Task: estimate the r2SCAN result for Sr2Au2Bi in Cmmm.
Answer: near-Fermi-level density of states (DOS, window half-width ≈ 0.2 eV) 0.267 states/eV per atom

Q: What does r2SCAN give for Ta2TiSiC4 in P3m1, no. 156?
A: The near-Fermi-level density of states (DOS, window half-width ≈ 0.2 eV) is 0.454 states/eV per atom, the arithmetic mean of the Voigt and Reuss shear moduli is 69.66 GPa, the VRH-averaged elastic modulus E is 187.4 GPa, the elastic modulus C11 is 319.4 GPa, the elastic modulus C12 is 129.3 GPa and the elastic modulus C13 is 165.1 GPa.

Task: estimate the HSE06 result for Nb3TiSi2Sn2 in P3m1, no. 156.
Answer: near-Fermi-level density of states (DOS, window half-width ≈ 0.2 eV) 0.348 states/eV per atom

Q: What does LDA give for tantalum carbide (Ta6C) in P-31m, no. 162?
A: The near-Fermi-level density of states (DOS, window half-width ≈ 0.2 eV) is 0.810 states/eV per atom.

Q: What does PBEsol give for the Ba-Ir-In compound BaIrIn2 in Cmcm, no. 63 (+1% biaxial strain in the (001) plane, other dimensions held)?
A: The near-Fermi-level density of states (DOS, window half-width ≈ 0.2 eV) is 0.504 states/eV per atom, the strain energy per atom is 1.252 meV atom⁻¹ and the average in-plane stress (tensile positive) is 1.061 GPa.

Q: What does r2SCAN give for lead mercury telluride (PbHg2Te3) in P-3m1, no. 164 (at 1 GPa)?
A: The near-Fermi-level density of states (DOS, window half-width ≈ 0.2 eV) is 0.286 states/eV per atom.

Q: What does LDA give for plutonium iridium boride (PuIr3B2) in P6/mmm, no. 191 (+1.6% biaxial strain in the (0001) plane)?
A: The near-Fermi-level density of states (DOS, window half-width ≈ 0.2 eV) is 1.188 states/eV per atom, the spin polarization near E_F is 91.33 % and the highest spin magnetic moment among all atomic sites is 4.812 μ_B.

Q: What does HSE06 give for Nb2NiAl3 in R-3m?
A: The near-Fermi-level density of states (DOS, window half-width ≈ 0.2 eV) is 0.417 states/eV per atom, the arithmetic mean of the Voigt and Reuss shear moduli is 118.8 GPa, the VRH-averaged elastic modulus E is 289.2 GPa, the elastic modulus C11 is 322.2 GPa, the elastic modulus C12 is 73.33 GPa and the elastic modulus C13 is 101.8 GPa.

Q: What does TM give for ruthenium iron zinc carbide (RuFe2ZnC) in P4/mmm, no. 123 (at 5 GPa)?
A: The near-Fermi-level density of states (DOS, window half-width ≈ 0.2 eV) is 0.596 states/eV per atom, the spin polarization near E_F is -58.06 % and the highest spin magnetic moment among all atomic sites is 1.934 μ_B.

Task: estimate the PBEsol result for Ca3YPt4 in I4/mmm.
Answer: near-Fermi-level density of states (DOS, window half-width ≈ 0.2 eV) 0.312 states/eV per atom, arithmetic mean of the Voigt and Reuss shear moduli 38.20 GPa, VRH-averaged elastic modulus E 99.97 GPa, elastic modulus C11 142.2 GPa, elastic modulus C12 57.63 GPa and elastic modulus C13 64.22 GPa

Task: estimate the r2SCAN+rVV10 result for NbMo2Ni in R-3m.
Answer: near-Fermi-level density of states (DOS, window half-width ≈ 0.2 eV) 0.919 states/eV per atom and average Fermi velocity 4.151 10⁵ m/s

Task: estimate the r2SCAN result for Hf4AlC2As in P-6m2, no. 187 (on the lattice of Hf4SnC2As).
Answer: near-Fermi-level density of states (DOS, window half-width ≈ 0.2 eV) 0.388 states/eV per atom